Computed values

Sc3AlN4 in Cmmm, -0.5% biaxial strain in the (001) plane; PBEsol; volume 10.4 Å³/atom
CaAg2GeS4 in I222; PET-OMat-S (machine-learned potential); volume 22.8 Å³/atom
YScO4 in Cm, -1% (010) biaxial strain; MACE-MPA-0 (machine-learned potential); volume 12.0 Å³/atom
cubic perovskite BaMoO3 in Pm-3m; PBEsol; volume 12.9 Å³/atom
TiOs2Pb in Fm-3m; rSCAN; volume 16.3 Å³/atom
Pb3SnS4 in P4/mmm; PET-OMAD-S (machine-learned potential); volume 25.2 Å³/atom
Rb2PN5 in Fmmm; PBEsol; volume 19.6 Å³/atom
Mn8B3C in P422; r²SCAN; volume 8.5 Å³/atom
KTlPdCl3Br in Pm; r2SCAN+SOC; volume 31.0 Å³/atom
ZnHg2TeSSe in P21; PET-MAD-S 1.6 (machine-learned potential); volume 27.7 Å³/atom
MgLi2SiSSe3 in Cm; r²SCAN; volume 22.5 Å³/atom
La2Ni2Sn in Immm; HISS+SOC; volume 22.1 Å³/atom